Simulation summary

We ran DFT-r2SCAN on Sr2PdPtSb2 (Pc, no. 7) (same cell size and shape as Sr2PdPtAs2) (remark: without LO-TO splitting) and found that its highest Γ-point phonon frequency is 270 1/cm.
We ran DFT-PBEsol on Sn4CGe3 (Amm2, no. 38) (remark: without LO-TO splitting) and found that its highest Γ-point phonon frequency is 470 1/cm.